bixbyite In2O3, C incorporated on the O sublattice, q = +4, off-site relaxation to a geometry resembling C_i + neighboring vacancy
functional: DFT (PBEsol)
distance r(C–In) to the 5th nearest In (counting atoms neighbouring C or its site before relaxation): 4.58 angstrom